First-principles data

At the MACE-MPA-0 (machine-learned potential) level, the (001) surface of Y2FeC2 (C2/m) (5.6 Å film) shows a surface energy σ of 1.70 J/m2. At the TASK level, the point defect V_Si[0] (site 2 of 3) in AuIr3Y2Si4 (C222) (40-atom host supercell) shows a density of states N(E) averaged over approximately EF ± 0.4 eV of 0.471 states/eV per atom. At the HSE03 level, Al3MoSc4 (I4/mmm) (remark: doubtful: the average over energy may be far from the value at the Fermi level itself, and can even change the other way) shows a density of states N(E) averaged over approximately EF ± 0.4 eV of 0.443 states/eV per atom. At the DFT-HSE06 level, the point defect Bi_Si (next to 1 Co, 7 Sc and 1 Si) in CoSc2Si2 (C2/m) (8.33% Bi doping) shows a density of states N(E) averaged over approximately EF ± 0.4 eV of 0.438 states/eV per atom.